Calculations on the reaction C7H18NO3Si* + H* → C7H19NO3Si at a full inhibitor layer of (3-aminopropyl)triethoxysilane (bound by APTES + H* → SiC7H18NO2* + C2H6O; 1.7 per nm²) on amorphous HfO2 with 6.7 OH per nm² (1.19 nm² cell) with ωB97M-V//r²SCAN+rVV10 (remark: r2SCAN+rVV10 missed its lab check on layers' densities and losses; one patch of a glass that a learned potential made; the reference surface relaxed to a lower form) yield an E_a of 1.49 eV, a ΔE_rxn to the adsorbed products of 1.29 eV, an energy of reaction to the separated products of 4.36 eV and an energy of desorption of the volatile product of 3.07 eV.